Simulation summary

[r2SCAN] pristine, atomically flat bcc Mo(110), slab supercell with a 112 Å² surface area per side (remark: not checked against measurements): fraction of reflected electrons with conserved in-plane wavevector = 1, interband reflection probability of electrons = 0.07
[binary-encounter-Bethe (BEB) theory on Hartree-Fock orbitals with an ωB97M-V threshold] gaseous AlHFCl, name: chlorofluorohydridoaluminium (remark: not checked against measurements): total electron-impact ionization cross section Q_ion(15 eV) = 0.557 Å², total electron-impact ionization cross section Q_ion(20 eV) = 2.10 Å², total electron-impact ionization cross section Q_ion(30 eV) = 4.40 Å², total electron-impact ionization cross section Q_ion(50 eV) = 6.27 Å², total electron-impact ionization cross section Q_ion(70 eV) = 6.71 Å², total electron-impact ionization cross section Q_ion(100 eV) = 6.57 Å²
[B2GP-PLYP-D3(BJ)//ωB97X-D3(BJ)] gas-phase dissociative electron attachment e⁻ + GaF3(py) → GaF2(py)⁻ (as loosely held pieces) + F, py: pyridine (remark: not checked against measurements): thermochemical threshold at 0 K = 3.55 eV
[PBEsol] CoAl (Pm-3m), freestanding 0.8-nm-thick (110)-oriented thin film, slab of 4 atomic layers, ordered O adlayer (8.9 atoms/nm²) on the top surface, 300 K, transport along [001], projected onto atomic spheres: fraction of the ballistic conductance carried by the adsorbed O atoms = 4.5 %, layer-resolved ballistic conductance fraction (layer 1 from the top, mixed Al–Co plane) = 31.8 %, layer-resolved ballistic conductance fraction (layer 2 from the top, mixed Al–Co plane) = 23.2 %, layer-resolved ballistic conductance fraction (layer 3 from the top, mixed Al–Co plane) = 15.3 %, layer-resolved ballistic conductance fraction (layer 4 from the top, mixed Al–Co plane) = 25.2 %
[ωB97M(2)//PBE0-D3(BJ)] gas-phase reaction PdCp(allyl) + HF → Pd(allyl)F + CpH (remark: not checked against measurements; the saddle lies below the separated products; the barrier from the reactants' complex may be much higher): ΔH‡ (298 K), one step, relative to separated reactants = 54.9 kJ mol⁻¹
[RPBE ΔSCF on r2SCAN+rVV10 geometries] clean W(110), Zn atom (in C2H5Zn; bonded to C, and to 3 W of the surface) of reacted ZnEt2 (split into C2H5Zn (on W) and C2H5 (on W)), surface coverage 0.88 nm⁻² (remark: its lab check passed, but had no case like this; its calibration, in a metal, may not carry over; other products may be lower): Zn 2p3/2 binding energy (referenced to the Fermi level, calibrated to one measured line) = 1020.99 eV
[r2SCAN] wurtzite AlN with Zr on 12.5% of the cation sites and compensating vacancies on 4.17% of the cation sites, stress-free, one quasi-random Al40Zr6N48 cell, lowest unconstrained path found for polarization reversal in 48 formula units (remark: not checked against measurements): energy barrier for polarization reversal = 64.6 meV per formula unit
[r2SCAN with HSE06 band edges] diamond cubic Si, substitutional vanadium impurity, best-case growth conditions for incorporation, μ_V = -1.39 eV and μ_Si = 0 eV with the elemental standard states as zero (remark: not converged with the cell's size; not checked against measurements): defect formation energy of the 0 charge state for E_F at the valence band edge = 3.92 eV
[r2SCAN] single N-for-O substitution in amorphous-phase InGaZnO4, charge +1, as N bonded to an O, with O bonded to Zn at 2.00 Å, In at 2.19 Å, Zn at 2.23 Å, and N bonded to Zn at 1.92 Å, Ga at 2.02 Å, Zn at 2.02 Å (remark: a learned potential made the glass): O–N bond length = 1.573 angstrom, highest defect-mode frequency in the harmonic, fixed-host approximation = 710 1/cm, Bader partial charge on that oxygen = -0.92 e, Bader partial charge on that nitrogen = -0.89 e
[RPBE ΔSCF on r2SCAN+rVV10 geometries] clean Rh(111), C atom (bonded to H, 2 C and Ru; C-C 1.41 to 1.43 Å, C-Ru 2.28 Å; one of 3 alike) of intact adsorbed Ru(EtCp)2, surface coverage 1.01 nm⁻² (remark: its lab check passed, but had no case like this; partly dissociated, with a bond stretched by over 18%): C 1s binding energy (referenced to the Fermi level, calibrated to one measured line) = 284.60 eV
[RPBE//r2SCAN+rVV10] reconstructed hydroxylated hexagonal La2O3(0001) (OH-terminated) with 0.8 OH/nm² replaced by F, periodic surface cell, 1.20 nm² in area: ΔE_vac vs. the unmodified surface (referenced to the potential deep in the slab) = 0.04 eV
[RPBE ΔSCF on r2SCAN+rVV10 geometries] O(2×2)/Ru(0001) surface with hcp-site O at 1/4 ML coverage, C atom (bonded to 2 H, N and C; one of 2 alike) of intact adsorbed SiMe3(NEt2), surface coverage 0.99 nm⁻² (remark: its lab check passed, but had no case like this): C 1s binding energy (referenced to the Fermi level, calibrated to one measured line) = 285.30 eV
[ωB97M-V/SMD//B3LYP-D4] TS2 for Si–N bond cleavage in Si(NH2)2F–NH2 (silicon nitride cluster model) by OH⁻ in water, 3 further explicit waters, etchant at 1 mol/L, associative path; at this point: H transfer: Wiberg index of the scissile Si–N bond to the leaving group = 0.74, partial charge on the central Si from IAO population analysis = 1.79 e, charge of the departing N atom in the intrinsic atomic orbital basis = -1.01 e
[r2SCAN on HSE06 geometries] sinoite (Si2N2O), nearest-neighbor V_{Si}–O_{N} pair, charge -2, spin 1/2, about C1 symmetry, nucleus: O with 2 Si at 1.62 Å, part of the defect, 3.04 Å from the atom with the most spin: ¹⁷O quadrupolar coupling constant C_Q = -4.75 MHz, spin-up minus spin-down electron count in the atom's Voronoi cell = -0.001 electrons
[r2SCAN] antipolar o-Hf0.5Zr0.5O2 (Pbca) with Si substituted at 6.25% of the cation sites, on a (001) polar-phase template at +1% epitaxial strain, in its own energetically favored orientation, one Hf15Zr15Si2O64 quasirandom configuration (remark: not checked against measurements): calculated band gap E_g (counting any defect levels) = 4.13 eV
[r2SCAN] h-BN-like ZnO with 33.3% Mg substitution on the cation sublattice, layers constrained to be planar, pinned to the wurtzite polymorph's (0001) surface mesh, biaxial in-plane strain of +1%, cation disorder from a single Zn32Mg16O48 SQS (remark: not checked against measurements): total energy difference with respect to the wurtzite-phase film = 151.7 meV per formula unit